At the r²SCAN level, C solute atom at the [1-10]-axis Σ3 symmetric tilt CSL boundary on the (112) plane of bcc Mo (Γ = 1/0.73 atoms/nm²) (remark: not checked against measurements) shows an E_seg^FS (interstitial site in bulk Mo → most stable site on either fracture surface, negative = bound) of -1.59 eV. At the HSE06 level, an O vacancy in amorphous InGaZnO4 (mean over 4 sites with 3 In + 1 Zn around the O site, Fermi level at the conduction band minimum, against ½O2) (remark: a learned potential made the glass; not checked against measurements) shows a defect formation energy, q = +2 of 3.41 eV.